Calculated properties

Calculations on an O atom (bonded to 1 In, 2 Ga and 1 Zn; 3.96 Å from the defect) at interstitial H (charge -1; as a hydroxyl; nearest metals Zn at 2.4 Å, Zn at 2.4 Å, Zn at 2.5 Å, In at 2.7 Å and Ga at 2.8 Å) in amorphous InGaZnO4 with LAK on r2SCAN geometries (remark: such values missed their lab check; a learned potential made the glass; metals trap two of the electrons, and in HSE06 such forms are almost never as stable as charge +1; includes a lasting rearrangement of the glass) yield a ¹⁷O QCC (C_Q) of 2.81 MHz.